Simulation summary

1. zinc-blende Si<sub>0.5</sub>Ge<sub>0.5</sub> (F-43m, #216), V<sub>Si</sub>, ordered alloy, lowest-energy configuration for each charge state: DD-r2SCAN (remark: not checked against measurements) lowest eigenvalue of the elastic dipole tensor in charge state +1, with the Fermi level at the VBM (positive for lattice expansion) -6.2 eV, elastic dipole P<sub>mid</sub> (intermediate eigenvalue, positive for outward expansion of the crystal), charge +1, E<sub>F</sub> = VBM -5.5 eV, largest principal value of the elastic dipole tensor in charge state +1 with the Fermi level at the VBM (positive for lattice expansion) 0.6 eV
2. Si, Pt<sub>Si</sub>, most stable geometry for each charge state: DD-r2SCAN lowest eigenvalue of the elastic dipole tensor in charge state +1, with the Fermi level at the VBM (positive for lattice expansion) -3.9 eV, elastic dipole P<sub>mid</sub> (intermediate eigenvalue, positive for outward expansion of the crystal), charge +1, E<sub>F</sub> = VBM -3.2 eV, largest principal value of the elastic dipole tensor in charge state +1 with the Fermi level at the VBM (positive for lattice expansion) 4.7 eV